Calculated properties

Task: estimate the r²SCAN+rVV10 result for Se$_{9}$V$_{2}$ (C2/c).
Answer: B/G 2.49, P-wave velocity V$_{P}$ 2.46 km s⁻¹, transverse speed of sound 1.26 km s⁻¹, average speed of sound 1.41 km s⁻¹, T$_{D}$ 144 K and theoretical minimum κ$_{L}$ 0.33 W m-1 K-1